Simulation summary

formula & symmetry & system & functional & remark & result \\
\hline
NbPtGe & Pnma & - & MS-B86bl & - & formation energy -0.64 eV/atom \\
BaSrSi & F-43m & (110) surface, 8.2 Å thin film & r²SCAN+SOC & doubtful & work function 2.68 eV \\
CaAgBi & P6_3mc & (10-10) surface, 4.2 Å thin film & GGA-PBEsol & - & electron affinity 3.64 eV \\
K3AuSe2 & R-3c & point defect V(K)^×, 24-site supercell, all Δμ = 0 relative to the elemental phases & GGA-PBEsol & - & formation energy 2.88 eV \\
MoRh2 & Pnma & (100) surface, 9.4 Å thin film & GGA-PBEsol & - & work function 4.79 eV \\
Ta3NbC2N2 & P3m1 & point defect V(N)^× (next to 4 Ta), 32-atom supercell & r²SCAN+rVV10 & - & density of states within about 0.4 eV of the Fermi level 0.447 states/eV per atom \\
In3Sn & P4/mmm & point defect Ge(Sn), 1 in every 8 substituted & r²SCAN & - & density of states within about 0.4 eV of the Fermi level 0.459 states/eV per atom \\
Mg3AuN & Pm-3m & - & TASK & - & density of states within about 0.4 eV of the Fermi level 0.277 states/eV per atom \\
Rb2AuCuTe2 & - & (100) surface slab, film thickness ~8 Å, plane indexed on the ordered lattice, Tl replacing the outermost Rb atoms & r²SCAN & - & share of 589 nm light that the free film absorbs 9.004 %; share of 193 nm light that the free film absorbs 7.373 % \\
Mg3Y3Ir2Au & P-62m & (10-10) surface, 6.4 Å thin film & r²SCAN & - & surface energy 1.31 J/m2 \\
In3GaAl4SbAs7 & Pm & - & rSCAN & doubtful: it includes the strain energy of another functional's geometry & energy of mixing from In3GaAl4Sb8 and In3GaAl4As8 in the Pm structure 24.18 meV/atom \\
Ag2Cr3TaS8 & P2/m & neutral S vacancy (next to 2 Ag and 3 Cr), 28-atom cell & PBEsol+DMFT & not the ground state & largest lasting moment of a d shell in the paramagnet 3.232 μB; largest instantaneous moment of a d shell 3.456 μB \\